1. FRhS (P3m1), S vacancy defect: r2SCAN+rVV10 with HSE06 band edges (remark: further charges may be stable) zero-phonon line for hole capture in charge state -1 1.03 eV, relaxation energy E_rel (hole capture, initial charge -1) 0.29 eV, average phonon energy ⟨ħω⟩ for hole trapping at a defect of charge -1 26 meV, Huang–Rhys factor (lower bound) for hole capture in the -1 charge state 11.0, classical activation energy for non-radiative capture of a hole by the defect with charge -1 0.49 eV, luminescence peak if a centre of charge -1 captures a hole radiatively 0.75 eV
2. LaMg₂Ni₉ (R3̄m), (0001) surface plane, terminated by a half layer of Ni over Mg: r²SCAN magnetic moment within the atomic spheres of the uppermost Ni atoms 0.65 μ_B
3. ZnSn₀.₇₅Si₀.₂₅As₂ (I4̄2d), random solid solution: r2SCAN+rVV10 mixing energy per atom (ΔE_mix) 8.5 meV atom⁻¹, regular solution parameter Ω 0.182 eV per shared site, mass per unit volume 5.39 g/cm3, excess volume relative to Vegard's law 0.0 %
4. Fe₂Rb₄S₅ (P1̄), (110) surface plane, terminated by Rb over 2 Rb: r2SCAN+rVV10 magnetic moment within the atomic spheres of the uppermost Fe atoms 3.42 μ_B
5. CaIrZn3 (P4/nmm), (110) surface, ending in half a plane of CaZn over IrZn2: r²SCAN work function 2.7 eV
6. wurtzite GaP, N at the P position, under the most favorable growth conditions for the defect: r2SCAN with HSE06 band edges energy of defect formation with the Fermi level at the gap centre 1.29 eV
7. Br₂EuF (P6₃/mmc): r2SCAN+rVV10 layer thickness between outermost atomic planes 3.98 Å, bulk interlayer spacing 6.89 Å, d_min (interlayer, atom to atom) 3.73 Å
8. anatase TiO2 (I41/amd), Mg on Ti's site: HSE06 (remark: the host may rearrange around Mg_Ti(+2); shallow levels aren't counted) highest stable q 2 e
9. SrCa4O5 (C2/m), O vacancy, site 2c at 0 0 0.5: DD-RSH-CAM (remark: further charges may be stable) (2+/+) CTL above the VBM 3.27 eV, (2+/+) CTL below the CBM 3.58 eV, (+/0) CTL above the VBM 4.87 eV, (+/0) CTL below the CBM 1.98 eV
10. O₈P₂SnSrZn (P1̄), O vacancy defect, Wyckoff position 2i (0.17, 0.49, 0.39), at the chemical potential limit that most favours the defect: r2SCAN with HSE06 band edges (remark: further charges may be stable) energy of defect formation with the Fermi level at the gap centre 1.87 eV
11. IrPTe (Pbca), S on P's site: r2SCAN with HSE06 band edges emission FWHM at room temperature for hole capture in charge state 0 0.24 eV
12. Al₂CoMn (P4/mmm), (110) surface plane, terminated by a half layer of MnCo over 2 Al: r²SCAN surface formation energy 2.3 J m⁻²